DFT results

ScYLa₂O₆ in Amm2, #38, at 15 GPa; r²SCAN (remark: doubtful); electron band mass 2.37 m₀